DFT results

BLYP run on PtRuV2 [Cmmm] (remark: doubtful: it includes the strain energy of another functional's geometry) finished: E_f = -0.39 eV/atom